Computed values

Crystal  Symmetry  Case  Theory  Remark  Result  observed
TiHfCrO$_7$  R-3m, no. 166  -  r²SCAN+rVV10  -  energy of formation -2.75 eV/atom  -
B2O3  P1  -  r²SCAN+rVV10  -  energy of formation -2.52 eV/atom  B2O3 (phase not stated): formation enthalpy = -1273 kJ/mol (298 K)
RuIrTaSe6  Pmn21  -  r²SCAN+rVV10  -  density 8.19 g/cm³; energy above competing phases 89 meV/atom; cohesive energy 4.91 eV/atom; states at Fermi level 0.37 per eV per atom  -
Cu2FeGaS4  I-42m  -  r²SCAN  -  volume 18.4 Å³/atom  -
W$_2$Cr$_2$NaOF$_{11}$  C2, no. 5  -  r²SCAN+U  -  largest atomic moment 2.24 μB; magnetisation 0.00 T; lead of parallel spins over the best other order -42 meV per magnetic atom  -
NbZrBaSe$_5$  C2/m, no. 12  -  r²SCAN  the magnetic order is undecided  net moment 0.12 μB/atom  -
Be$_2$ZnSi$_3$N$_6$  Cm, no. 8  -  r²SCAN  -  mean linear thermal expansion at 300 K in the full quasi-harmonic approximation by r2SCAN 4.1 10⁻⁶/K; share of the positive part of the expansion at 300 K that modes with a negative Grüneisen parameter cancel, by r2SCAN 0.00 %  -
NbLuO$_3$  Pbcm, no. 57  -  r²SCAN+rVV10  -  energy of formation -3.35 eV/atom  -
LiC$_2$F$_{14}$P  P-1, no. 2  -  r²SCAN+rVV10  -  net moment 0.00 μB/atom  -
In$_8$P$_6$S$_3$  Imm2, no. 44  -  HSE06  -  calculated band gap 1.23 eV  -
Fe2Pd3CuAl6  P-3m1  (0001) surface  r²SCAN  -  surface energy 1.55 J/m2  -
PbNaCs$_4$NS$_3$  P-1, no. 2  -  r²SCAN  -  energy of formation -0.96 eV/atom  -
Y$_7$B  C2/m, no. 12  -  r²SCAN  -  energy of formation -0.10 eV/atom  -
Hg$_2$ICl  P-42$_1$m, no. 113  -  r²SCAN+rVV10  -  calculated band gap 0.66 eV  -
RhSbTeO$_6$  P31c, no. 159  -  r²SCAN+rVV10  -  net moment 0.00 μB/atom  -
MoSr$_3$Te$_5$  P-62m, no. 189  -  r²SCAN  -  volume 31.5 Å³/atom  -